Computed values

r²SCAN run on monoclinic KNaBa7Al12O24Te (space group No. 6) finished: volume per atom = 20 Å³ per atom
the study of adsorption in HSE06 (starting from r2SCAN's structures) run on monoclinic YPaO4 (001) surface (space group No. 12) finished: E_ads of H2O (HSE06) = -0.55 eV
HSE06 run on ZnTi5Nb6O26 (space group P2/m) finished: calculated band gap = 3.8 eV
r2SCAN+rVV10 run on tetragonal La4Pt2ThTe8 (space group No. 82) finished: mass per unit volume = 7.82 g/cm3, energy above the lowest-energy combination of other phases = 69 meV per atom, atomization energy per atom = 5.23 eV atom⁻¹